formula; symmetry; system; functional; remark; result
Ru3As10P2; P-1, No. 2; -; r²SCAN; -; formation energy -0.27 eV atom⁻¹
NbWSSe3; P3m1; +1.6% biaxial strain in the (0001) plane, other dimensions held; GFN1-xTB (tight binding); doubtful: it relaxed to a cell whose proportions differ from the given one's by over 8%; "average DOS within approximately ±0.2 eV of the Fermi level 0.823 states/eV per atom; energy relative to the unstrained structure 4.743 meV atom⁻¹; half-trace of the in-plane stress tensor (compression negative) 2.546 GPa"